{"compound": "Sr2ThP2", "space_group": "P-3m1", "system": "(0001) surface", "method": "r2SCAN+rVV10", "E_surf [J m-2]": 0.48}
{"compound": "AlIn3As3Sb on AlGa3Sb4 at +1% strain, cation first", "method": "PBEsol", "barrier layer strain (absolute value) [%]": 1.47}